First-principles data

Formula & Space group & System & experiment & Method & Remark & Bulk modulus K [GPa] \\
\hline
As1 F1 Se1 & P2$_{1}$, monoclinic & - & - & HSE06+D3(BJ) & - & 18 \\
C$_{7}$H$_{7}$BrO$_{4}$ & P$\bar{1}$, triclinic & - & - & SevenNet-0+D3(BJ) (machine-learned potential) & - & 9 \\
Y3TiO & Pm-3m & on the lattice of Y3ZrO & - & SevenNet-l3i5 (machine-learned potential) & - & 69 \\
Ir1 Nb1 Pb1 & F$\bar{4}$3m, cubic & - & - & PET-OMat-S (machine-learned potential) & - & 159 \\
Sn1 Zn3 & Pm$\bar{3}$m, cubic & - & - & LDA & - & 77 \\
Co4 Ir1 Ta1 & F$\bar{4}$3m, cubic & - & - & r2SCAN & doubtful & 250 \\
CdZnSeTe & Pmm2 & - & - & Stillinger-Weber (force field) & - & 56 \\
CuSbTe$_{2}$ (copper antimony ditelluride) & Cmmm, orthorhombic & - & - & PET-MAD-S 1.6 (machine-learned potential) & - & 59 \\
Fe2SnSi & P4/mmm & - & - & PBEsol & doubtful & 194 \\
Ni2CrTaO6 & R3 & - & - & PET-OMat-S (machine-learned potential) & - & 187 \\
Fe1 H4 Na2 & I4/mmm, tetragonal & - & - & PBEsol & doubtful & 39 \\
Fe1 Mn7 & Fm$\bar{3}$m, cubic & - & - & MACE-MPA-0 (machine-learned potential) & - & 130 \\
La1 Ni1 Sn1 & P$\bar{6}$2m, hexagonal & - & - & MACE-MPA-0 (machine-learned potential) & - & 72 \\
SnS2 & P42/nmc & - & SnS2 (berndtite, P-3m1): bulk modulus = 29 GPa (single crystal, isothermal, linear P-V fit to 5 GPa, static compression) & LDA & - & 37 \\
Ag1 Pd1 & P2$_{1}$/m, monoclinic & - & - & MACE-MPA-0 (machine-learned potential) & - & 106 \\
Ga4BSbAs4 & Imm2 & - & - & PET-OMAD-S (machine-learned potential) & - & 70 \\
AgIn3As2S2 & P-4m2 & - & - & PET-MAD-S 1.6 (machine-learned potential) & - & 54 \\
Au1 Cu2 Ga1 Mg4 & R$\bar{3}$m, rhombohedral & - & - & r2SCAN & - & 75 \\
Al1 C2 Ge1 Mo4 & P$\bar{6}$m2, hexagonal & fixed Nb$_{4}$AlGeC$_{2}$ cell & - & HSE06 & - & 146 \\
NbMo5 & Cmmm & - & - & r2SCAN & - & 255 \\
H6 Mg1 Pb1 Sr1 & P3m1, trigonal & - & - & HSE06 & - & 32 \\
B3 Nb2 V2 & C2/m, monoclinic & - & - & HSE06 & - & 206 \\
Po1 Se2 & C2/m, monoclinic & - & - & HSE06+D3(BJ) & - & 41 \\
Cl3 Co1 I1 Mg1 & P1, triclinic & - & - & PET-OMat-S (machine-learned potential) & - & 5 \\
Ga3 Pu1 & Pm$\bar{3}$m, cubic & - & - & PBEsol & - & 87 \\
Al3 Nb1 Ru4 & P4/mmm, tetragonal & - & - & HSE06 & - & 241 \\
Pb2Ti2O5 & Pmmm & - & - & MACE-MPA-0 (machine-learned potential) & - & 128 \\
SrZn2Ga2 & P4/nmm & - & - & MACE-MPA-0 (machine-learned potential) & - & 45 \\
Co1 Mg2 O3 & Immm, orthorhombic & - & - & rigid-ion Morse (force field) & not the ground state & 165 \\
Mg1 Se5 Sn4 & I4/m, tetragonal & - & - & MACE-MPA-0 (machine-learned potential) & - & 40 \\
C1 Ru1 Y2 Zn1 & P4/mmm, tetragonal & - & - & PET-OMat-S (machine-learned potential) & - & 106 \\
Co3 Ga1 Ge2 & P6/mmm, hexagonal & - & - & MACE-MPA-0 (machine-learned potential) & - & 157 \\